Calculated properties

## (0001) surface of AlN, hydrogen-terminated away from the reaction site, reaction C2H5* + H* → C2H6(g) (recombinative desorption) at two neighbouring top atoms (Al-C2H5 and Al-H), H-covered to 0.75 monolayer, 1.00 nm² periodic surface cell
HSE06-D3(BJ)//r²SCAN+rVV10 results
remark: r2SCAN+rVV10 missed its lab check on barriers; the saddle covers only part of the step
E_a: 2.81 eV
overall activation energy, largest rise from any state to a later one, with desorption included: 2.96 eV

## cubic RhAl (space group Pm-3m), tantalum diffusion via vacancies, substituting for Rh, as a complex with a vacant Rh site
RPBE on r²SCAN geometries results
remark: the same calculation in r2SCAN missed its lab check; an upper bound
activation energy of diffusion at a fixed vacancy concentration: 3.11 eV

## gaseous W(iPr)Cl5, name: pentachloro(isopropyl)tungsten
G0W0@ωB97X-D3(BJ)//ωB97X-D3(BJ) results
remark: not checked against measurements
vertical ionization energy from occupied level 13 (counted from the HOMO, degenerate levels as one): 15.9 eV
vertical ionization energy from occupied level 14 (counted from the HOMO, degenerate levels as one): 16.4 eV
vertical ionization energy from occupied level 15 (counted from the HOMO, degenerate levels as one): 19.7 eV
vertical ionization energy from occupied level 16 (counted from the HOMO, degenerate levels as one): 22.9 eV
vertical ionization energy from occupied level 17 (counted from the HOMO, degenerate levels as one): 24.3 eV
vertical ionization energy from occupied level 18 (counted from the HOMO, degenerate levels as one): 24.9 eV

## sixth intermediate in the aqueous cleavage of the Si-N bond of Si(NH2)3-N(CH3)SiH3 (a cluster model of SiCN) by HF with H3O⁺, 3 further explicit waters, etchant at 1 mol/L, its parts already together, associative path; at this point: adduct
ωB97M-V/SMD//B3LYP-D4 results
Si-N WBO (bond to leaving group): 0.42
IAO partial charge of the central Si: 1.76 e
partial charge on the leaving nitrogen from intrinsic atomic orbital analysis: -0.76 e

## strontium- and hafnium-codoped wurtzite GaN, with 12.5% and 12.5% of cation sites occupied, respectively, zero stress, one Ga36Sr6Hf6N48 SQS supercell, best unconstrained minimum-energy path found for switching 48 f.u.
HSE06 on r²SCAN+rVV10 geometries results
remark: not checked against measurements
ferroelectric switching barrier: 61.1 meV per formula unit

## amorphous phase of LaAlO3, reaction Al-O + CH3OH → Al-OCH3 + H-O of one molecule with one Al-O bond, one representative 1.81 Å bond forming angles of 94°, 97° and 158° at O, with 4 O ligands on the attacked Al and 2 Al and 2 La on the leaving O
r²SCAN on r²SCAN+rVV10 geometries results
remark: the same calculation in r2SCAN+rVV10 missed its lab check on reaction energies; a learned potential made the glass; other bonds change too; the search is unsure in glasses with a metal; the attacked bond doesn't fully break
Δ_rE relative to the infinitely separated molecule and glass, negative if exoergic: 2.33 eV

## initially bare GaAs(110) surface at HCl coverage of 2.2 nm⁻², reaction HCl(g) → HCl(surface, split or whole), 1.35 nm^2 surface supercell
rev-vdW-DF2//r²SCAN+rVV10 results
remark: r2SCAN+rVV10 missed its lab check on metals
mean ΔE_rxn from zero up to this coverage: -1.20 eV
coverage-averaged reaction energy, 0.7 nm⁻² → this coverage: -1.24 eV

## V_As–2H complex near the Al2O3/cation-terminated In0.5Ga0.5As(001) interface, In0.5Ga0.5As side, 2.0 Å from interface 1, i.e. the upper (001) face of In0.5Ga0.5As with cation termination meeting Al2O3
DFT-HSE06 results
remark: one site in one model; one charge is only metastable; the passivant doesn't stay bonded at the defect; includes a wider rearrangement of the stack; its depth differs with its charge; this method missed its lab check
E(+5/+4) − E_V, with E_V of In0.5Ga0.5As: -0.02 eV
E(+5/+3) − E_V, with E_V of In0.5Ga0.5As: -0.52 eV
E(+4/+3) − E_V, with E_V of In0.5Ga0.5As: -1.01 eV
E(+2/+1) − E_V, with E_V of In0.5Ga0.5As: -0.05 eV

## otherwise clean AlAs(110), reaction AsH3(g) + CH3* → AsH2* + CH4(g) (exchange with a surface group; the molecule's H atom bonds to the surface group's C atom, and the rest of the molecule stays on the surface) at a surface Al atom, a neighbouring As bears H, 1.36 nm² cell
ωB97M-V//r²SCAN+rVV10 results
remark: not checked against measurements
activation energy from the adsorbed state: 1.15 eV
ΔE_TS with reactants at infinite separation as reference: 0.23 eV
E_b,rev referenced to the adsorbed products: 1.28 eV

## amorphous In-Ga-O with In:Ga = 2:1, O atom (neighbours Ga at 2.01 Å (which has 5 O), In at 2.14 Å (5 O), In at 2.15 Å (6 O), In at 2.37 Å (6 O)), defect-free, melt-quenched sample 4, broadened by 1 eV, energy scale aligned to the experimental peak of ZnO
r²SCAN with half a core hole results
remark: such values missed their lab check; a learned potential made the glass
E_onset (O K-edge, σ = 0.25 Mb): 531.74 eV
E_centroid (O K-edge XAS, 528–548 eV): 538.82 eV
O K-edge XANES peak energy (peak 1 of 3): 534.2 eV
O K-edge photoabsorption peak location (no. 2 of 3): 537.2 eV
energy of the 3rd of 3 peaks in the O K-edge XAS spectrum: 540.6 eV

## bare (100) surface of ZrN, ordered monolayer of the phosphonic acid C4H11O3P (R-PO(OH)2 → RPO3H* + ½ H2, R = butyl), areal density 4.77 nm⁻², 1-molecule supercell
rev-vdW-DF2 results
remark: this kind of calculation missed its lab check; such tilts were far too large
cant angle of the chains from the surface normal: 25 °

## silicon outdiffusion at the platinum (111) surface, from the preferred subsurface site in the top 2.15 Å to the preferred adsorption site, at 2.1 Si atoms per nm²
BEEF-vdW + harmonic transition-state theory on rescaled rev-vdW-DF2 geometries and vibrations results
remark: not checked against measurements; metastable, as a structure with a displaced host atom lies lower; a lower route may have been missed; a lower minimum on the inner side makes the barrier from there higher; the saddle leads to a state with a displaced host atom
log₁₀[k(200 °C)/s⁻¹]: 5.7
log₁₀[k(300 °C)/s⁻¹]: 7.0
log₁₀[k(400 °C)/s⁻¹]: 7.9

## stibnite Sb2S3 (space group Pnma), interstitial Ti
r²SCAN+rVV10 results
remark: this charge state isn't settled
nearest-neighbour Ti–S distance, charge state +4: 2.29 Å
nearest-neighbour Ti–S distance, charge state +3: 2.33 Å
nearest-neighbour Ti–S distance, charge state -3: 2.27 Å
nearest-neighbour Ti–S distance, charge state -4: 2.30 Å

## CH3CCH* → CH3CC* + H* on the Al-terminated D0₂₃ ZrAl3(110) surface
optB88-vdW//rev-vdW-DF2 results
remark: the same calculation in rev-vdW-DF2 missed its lab check
activation energy from the adsorbed reactant: 1.72 eV
E_TS relative to the gas-phase reactant: -0.61 eV

## the reaction Rh(acac)* → Rh* + acac* on Rh(100), acac: acetylacetonate
rev-vdW-DF2 results
remark: this method missed its lab check; the barrier may be too low, as DFT didn't follow the whole path
activation energy from the adsorbed reactant: 0.86 eV

## CH2CH* dissociating to C2H2* + H* on Al/Cu-terminated θ-CuAl2(101)
RPBE//rev-vdW-DF2 results
activation energy from the adsorbed reactant: 1.26 eV

## α-quartz SiO2, zirconium substitutional on silicon adjacent to a vacant oxygen site, total magnetic moment 0 μB for q = 0 and 1 μB for q = -1
DFT-r2SCAN results
remark: such barriers missed their lab check, and real ones can be far lower
height of the crossing point above the initial-state minimum in the configuration coordinate diagram, electron capture at q = 0: 0.02 eV
Marcus electron-capture barrier, q = 0: 0.02 eV

## CH2CHNH2_ads → CHCHNH2_ads + H_ads on aluminum-terminated Ni2Al3(10-11)
RPBE//rev-vdW-DF2 results
remark: a much lower path may exist
activation energy from the adsorbed reactant: 1.53 eV
E_TS relative to the gas-phase reactant: -0.01 eV

## InGaZnO4 (amorphous), O atom (bonded to 2 Ga and 1 Zn; 2.83 Å from the defect) at interstitial H (charge -1; as H on metal; nearest metals Ga at 1.7 Å, Zn at 1.7 Å, Zn at 2.7 Å, Ga at 3.3 Å and Ga at 3.3 Å)
DFT-r2SCAN results
remark: not checked against measurements; a learned potential made the glass; usually not the lowest form at this charge; includes a lasting rearrangement of the glass; without the cell's charged background, about 0.2 eV higher per unit of positive charge; with the core hole its sign may differ
initial-state O 1s core-level shift (CLS) from the mean O binding energy in the defect-free film: 0.44 eV
O 1s binding energy shift in the initial-state approximation, relative to the same atom without the defect: 0.03 eV

## amorphous In-Ga-O with In:Ga = 3:1, In atom (bonded to 4 O and 1 H; to 5 O without the defect; 2.03 Å from the defect) at an O vacancy with one H 2.3 Å away (charge -1; as H on metal; the missing O was bonded to 4 In; the metals nearest to the vacant site are Ga at 1.6 Å, In at 2.2 Å, In at 2.3 Å, In at 2.6 Å and In at 3.7 Å)
HSE06 on r²SCAN geometries results
remark: such values missed their lab check, which had only other elements; a learned potential made the glass; it may ionize in a larger cell; metals trap two of the electrons, and in HSE06 such forms are almost never as stable as charge +1
QCC C_Q for In-115: 303 MHz

## clean (110) surface of InP, surface In atom (bonded to 3 P, and to Cl of the adsorbate; 0.2 Å below the adsorbate-free surface's top heavy atom) beside reacted SiH2Cl2 (split into ClH2Si (on P) and Cl (on In)), adsorbed at an areal density of 0.68/nm²
r²SCAN+rVV10 results
remark: other products may be lower
shortest In–P bond: 2.52 Å
largest bond length d(In–P): 2.66 Å
bond length between surface In and adsorbate Cl: 2.38 Å

## gaseous ZnEt(NCO), name: ethyl(isocyanato)zinc
G0W0@ωB97X-D3(BJ)//ωB97X-D3(BJ) results
vertical ionization energy from occupied level 1 (counted from the HOMO, degenerate levels as one): 10.6 eV

## zinc-blende SiC, gold interstitial defect
DD-RSH-CAM results
remark: a lower state may be missing; spin-orbit coupling matters here, and is left out; less sure for a partly filled d or f shell; the guest may have taken a host atom's site; this method missed its lab check
(+2/+1) CTL above the VBM: 0.78 eV
(+2/+1) CTL below the CBM: 1.67 eV

## InAlP2 (space group P-4m2), Cu on In's site
r²SCAN with HSE06 band edges + a polaron self-interaction correction results
remark: less sure for a partly filled d or f shell; this method missed its lab check
(-1/-2) CTL above the VBM: 1.23 eV
(-1/-2) CTL below the CBM: 1.04 eV

## amorphous oxide with a metal composition of In:Ga:Zn = 1:3:2, Ga atom (bonded to 5 O; 2.36 Å from the defect) at an O vacancy holding one H (charge +1; as H on metal; the missing O was bonded to 1 Ga and 3 Zn; nearest metals Zn at 1.9 Å, Zn at 1.9 Å, Ga at 2.4 Å, Zn at 3.0 Å and Ga at 3.4 Å)
DFT-r2SCAN results
remark: such values missed their lab check; a learned potential made the glass
⁷¹Ga quadrupolar coupling constant C_Q: 27.7 MHz
electric field gradient asymmetry parameter: 0.38

## amorphous oxide with a metal composition of In:Ga:Zn = 2:1:3, O atom (bonded to 1 In and 2 Zn; 2.72 Å from the defect) at an O vacancy (charge +2; the missing O was bonded to 2 Ga and 2 Zn; nearest metals Ga at 1.9 Å, Zn at 2.4 Å, Ga at 2.4 Å, Zn at 2.5 Å and Zn at 3.6 Å)
DFT-r2SCAN results
remark: not checked against measurements; a learned potential made the glass; includes a lasting rearrangement of the glass; without the cell's charged background, about 0.2 eV higher per unit of positive charge; with the core hole its sign may differ
initial-state O 1s core-level shift (CLS) from the mean O binding energy in the defect-free film: -0.42 eV
O 1s binding energy shift in the initial-state approximation, relative to the same atom without the defect: 0.26 eV

## hexagonal Co (space group P63/mmc), cleavage through a sheet of interstitial F in the (0001) plane, F coverage 4.78 atoms nm⁻² or 1 per 4 primitive 1×1 cells, no net cell charge, cleavage through a 1.98 Å interlayer gap
DFT-PBEsol results
rigid-body separation energy E_sep at a crack opening of 0.25 Å: 0.172 J/m2
rigid-body separation energy E_sep at a crack opening of 0.45 Å: 0.423 J/m2
rigid-body separation energy E_sep at a crack opening of 0.51 Å: 0.504 J/m2
rigid-body separation energy E_sep at a crack opening of 0.65 Å: 0.688 J/m2
rigid-body separation energy E_sep at a crack opening of 0.9 Å: 0.991 J/m2
rigid-body separation energy E_sep at a crack opening of 1.4 Å: 1.434 J/m2

## amorphous In-Ga oxide (In:Ga = 1:1), O atom (bonded to 2 In and 2 Ga at 1.89 to 2.29 Å) (the lower in coupling of 2 such), defect-free, quenched sample 8
HSE06 on r²SCAN geometries results
remark: such values missed their lab check; a learned potential made the glass
¹⁷O quadrupolar coupling constant C_Q: -2.46 MHz

## the reaction CH3N(CH3)CH2CHN(CH3)CH3* → CH3N(CH3)CH2CH* + N(CH3)2* on Ni/Si-terminated NiSi(010) (axes b < a < c)
r²SCAN+rVV10//rev-vdW-DF2 results
remark: not checked against measurements
surface reaction energy ΔE, each adsorbate in its own cell: -0.85 eV

## Si-I, selenium at a substitutional site adjacent to an oxygen interstitial defect, charge +1, spin 1/2, about Cs symmetry, nucleus: Si with 4 Si at 2.35 to 2.37 Å, 5.82 Å from the atom with the most spin, mean of 2 alike
DFT-HSE06 results
remark: probably depends on the cell's size
∫(ρ↑ − ρ↓) dV over the atom's Voronoi cell: 0.007 electrons
net s-electron spin within the atom's projector augmented-wave sphere: 0.002 electrons
site-projected net spin of p character (PAW sphere): 0.002 electrons

## N on O's site near the interface of Al2O3 on Al0.25Ga0.75N(0001), 2.8 Å into the amorphous Al2O3 from interface 1, the Ga face, (0001), of Al0.25Ga0.75N against Al2O3, at a site bonded to 4 Al
DFT-HSE06 results
remark: one site in one model
M_tot (spin) for charge state 0: 1 Bohr magnetons
shortest bond length of the N atom, to Al, charge state 0: 1.794 Å
IAO-based partial atomic charge on N at total charge 0: -0.81 e
Hirshfeld spin population of the most spin-polarized atom, N, charge state 0: 0.67 Bohr magnetons

## ordered Hf0.5Zr0.5O2 (space group Pc), vacant oxygen site adjacent to a hydrogen interstitial defect, at an O site coordinated by 2 Hf and 1 Zr (mean distance 2.11 Å), magnetic moment 0 μB in charge state +3 and 1 μB in charge state +2
DD-r²SCAN results
remark: one charge is never the lowest (negative U); the pair isn't bound at some charges; from an extrapolated curve; such barriers missed their lab check, and real ones can be far lower
height of the crossing point above the initial-state minimum in the configuration coordinate diagram, electron capture at q = +3: 0.26 eV